Calculated properties

r²SCAN+rVV10 gives the ligand transfer F* + Al(CH3)3 → CH3* + AlF(CH3)2, which hands CH3 to a top Al atom (originally bonded to 6 F) on α-AlF₃(01-12) at the hexacoordinated surface site (1.92 nm² cell) a d_C-Al (new bond, product) of 1.95 Å.